Calculated properties

formula	space group	system	method	remark	surface formation energy [J m⁻²]
orthorhombic InAl₂P₃ (010) surface	Imm2	film 17.8 angstroms in thickness	PET-OMAD-S+D3(BJ) (machine-learned potential)	-	1.28
MgZn4S4Se	R3m	(11-20) surface, 3.9 Å film	PBEsol	-	0.40
beta-Ag₂Te (001) surface	P2₁/c	film 3.8 angstroms in thickness	PBEsol	-	0.50
hexagonal NbMoCN (112̄0) surface	P6₃mc	film 5.9 angstroms in thickness	PBE	-	2.77
orthorhombic BiNbTe₄ (100) surface	Pmn2₁	film 7.6 angstroms in thickness	PBEsol	-	0.31
tetragonal CoCuAl₂ (110) surface	P4/mmm	film 6.0 angstroms in thickness	SevenNet-0 (machine-learned potential)	-	1.38
2H-AlP (101̄0) surface	-	film 6.6 angstroms in thickness	LDA	-	0.93
monoclinic CoPtGeSi (001) surface	P2₁	film 11.0 angstroms in thickness	MACE-MPA-0 (machine-learned potential)	-	0.97
hexagonal HfMoN₂ (112̄0) surface	P6̄m2	film 7.2 angstroms in thickness	PBE	doubtful: it includes the strain energy of another functional's geometry	1.12
monoclinic Y₂AlSnGe₂ (100) surface	C2/m	film 20.8 angstroms in thickness	AM05	doubtful: it includes the strain energy of another functional's geometry	1.21
monoclinic Cd₃HgZnTe₅ (010) surface	Cm	film 4.5 angstroms in thickness	PBE	doubtful: it includes the strain energy of another functional's geometry	0.21
rhombohedral Zn₂AsBr (112̄0) surface	R3m	film 10.1 angstroms in thickness	LDA	-	0.33
orthorhombic SnSi₂C₃ (100) surface	Imm2	film 6.5 angstroms in thickness	PBE	-	2.26
δ1-MoN (112̄0) surface	-	film 7.1 angstroms in thickness	SevenNet-l3i5 (machine-learned potential)	-	1.71
alpha-CsHF2	I4/mcm	(100) surface, 6.1 Å film	LDA	doubtful: it includes the strain energy of another functional's geometry	0.27
LiGaGe	P63mc	(11-20) surface, 10.5 Å film	LDA	doubtful: it includes the strain energy of another functional's geometry	0.92
WC-type NbN (112̄0) surface	P6̄m2	film 8.8 angstroms in thickness	PBEsol	-	3.23
B2 RuTi	Pm-3m	(110) surface, 8.7 Å film	r2SCAN	doubtful: it includes the strain energy of another functional's geometry	2.79
rocksalt MgSe (110) surface	Fm3̄m	film 9.7 angstroms in thickness	PBE	-	0.74
Cu3Sn	P63/mmc	(0001) surface, 10.8 Å film	PBEsol+D3	doubtful: it includes the strain energy of another functional's geometry	1.76
orthorhombic PdNiSi₂ (010) surface	Pmn2₁	film 16.1 angstroms in thickness	WC	doubtful: it includes the strain energy of another functional's geometry	2.00
orthorhombic ZrGeTe₄ (110) surface	Cmc2₁	film 7.7 angstroms in thickness	r2SCAN	-	0.57
B2 MgAg (110) surface	Pm3̄m	film 11.6 angstroms in thickness	LDA	doubtful: it includes the strain energy of another functional's geometry	1.05
tetragonal GaNbO₄ (100) surface	I4̄m2	film 3.8 angstroms in thickness	r2SCAN	-	0.64